Calculated properties

Compound & Space group & Method & Remark & Result & measured \\
\hline
Cu$_{3}$NbPdS$_{4}$ & #23 & r2SCAN+rVV10 & - & formation enthalpy -0.55 eV atom⁻¹ & - \\
Hg2AsBr & Pmma & HSE06+D3 & - & mean atomic volume 29.9 Å³ per atom & - \\
Cd$_{3}$SbI$_{3}$ & #6 & r²SCAN & - & net magnetic moment μ 0.00 μ_B/atom & - \\
Hg$_{3}$Te$_{2}$I$_{2}$ & #51 & HSE06 & - & calculated E$_{g}$ 0.00 eV & Hg3Te2I2 (C2/c): band gap 1.93 eV \\
Sr$_{2}$Ni$_{5}$O$_{12}$ & #12 & r2SCAN+rVV10 & - & formation enthalpy -1.47 eV atom⁻¹ & - \\
TiTaN$_{2}$ & #194 & PBE & - & formation enthalpy -1.38 eV atom⁻¹ & - \\
CsZnScTe$_{3}$ & #63 & r²SCAN & - & mean atomic volume 34.6 Å³ per atom & - \\
MgMn$_{4}$BeAs$_{4}$ & #121 & HSE06 & - & calculated minimum vertical gap between the valence and conduction bands 1.21 eV & - \\
TiCoH$_{5}$ & #44 & r²SCAN & - & formation enthalpy -0.09 eV atom⁻¹ & - \\
β-silver iodide & - & HSEsol & - & net magnetic moment μ 0.00 μ_B/atom & - \\
C14 NbCo$_{2}$ & #194 & r²SCAN & - & maximum atomic magnetic moment μ$_{max}$ 1.82 μ_B; spontaneous magnetization 1.13 T; spin polarization ratio at the Fermi energy (absolute value) 45 %; energy gain of the FM state over the most stable alternative spin configuration 27 meV per magnetic atom & - \\
α-uranium trioxide & #164 & r2SCAN+rVV10 & - & K$_{0}$ 192 GPa & - \\
Cs$_{2}$BaSrBi$_{2}$ & #129 & HSE06 & - & calculated minimum vertical gap between the valence and conduction bands 1.14 eV & - \\
Sr5Ni3O12 & P-1 & r2SCAN+U & the magnetic order is undecided & maximum atomic magnetic moment μ$_{max}$ 0.53 μ_B; spontaneous magnetization 0.00 T; energy gain of the FM state over the most stable alternative spin configuration 0.0 meV per magnetic atom & - \\
PbSnO$_{2}$ & #7 & r2SCAN+rVV10 & - & formation enthalpy -1.35 eV atom⁻¹ & - \\
Be$_{2}$(BO$_{3}$)Br & #167 & r²SCAN & - & density ρ 2.77 g/cm3; decomposition energy (negative if stable) -66 meV atom⁻¹; atomization energy per atom 5.88 eV atom⁻¹ & - \\
TaPtZn & #194 & PBE & - & mean atomic volume 15.6 Å³ per atom & - \\
BeB & #129 & r²SCAN & - & net magnetic moment μ 0.00 μ_B/atom & - \\
BaCaI$_{4}$ & #12 & r2SCAN+rVV10 & - & density ρ 4.14 g/cm3; decomposition energy (negative if stable) 70 meV atom⁻¹; atomization energy per atom 3.61 eV atom⁻¹ & - \\
Li$_{8}$Sr$_{2}$Ga$_{9}$ & #166 & r²SCAN & - & formation enthalpy -0.34 eV atom⁻¹ & - \\
RbAuS & #63 & HSEsol & - & net magnetic moment μ 0.00 μ_B/atom & - \\
U2TaC3 & R-3m & r²SCAN & - & formation enthalpy -0.48 eV atom⁻¹ & - \\
Cs2TlInF6 & Fm-3m & HSE06 & - & calculated minimum vertical gap between the valence and conduction bands 5.74 eV & - \\
UAsN & #129 & r2SCAN+rVV10 & the magnetic order is undecided & net magnetic moment μ 0.59 μ_B/atom & - \\